Simulation summary

one-shot HSE06 on r2SCAN+rVV10 orbitals and geometries predicts that a free-standing (100) film of 6 cation layers cut from rutile (P42/mnm) TiO2 (2×2 cell, with 5 H2O taken up on each face per 54 Å² cell) (remark: not checked against measurements; these methods wrongly put other TiO2 phases below rutile) has an excess energy over bulk rutile (space group P42/mnm) and isolated H2O at 0 K of -96.5 meV per cation.